| Formula | Symmetry | Theory | Reflectance (450 nm) [%] | Reflectance (550 nm) [%] | Reflectance (633 nm) [%] | Reflectance (650 nm) [%] |
|---|---|---|---|---|---|---|
| Cr5Ga | Cmmm | DFT-r2SCAN | 49 | 48 | 50 | 50 |
| NiRhO4 | No. 65 | r²SCAN+U | 25 | 44 | 51 | 51 |